compound & space group & theory & unscreened Drude plasma frequency ħω_p [eV] & lowest bare plasma energy over all polarisations [eV] & first (lowest) plasmon energy [eV] & localised surface plasmon Q factor (−ε$_1$/ε$_2$) for 633 nm light & percentage of solar radiation absorbed by an opaque slab [%] & light transmittance τ$_v$ of a 10 nm layer [%] \\
\hline
MgZn$_6$Ga$_8$ & R$\bar{3}$, no. 148 & r²SCAN & 6.60 & 6.27 & 12.98 & 1.4 & 15 & 11 \\